- (11-20)-oriented PdSe surface (No. 194), film thickness 7.6 Å: DFT-PBEsol E_vac − EF 5.07 eV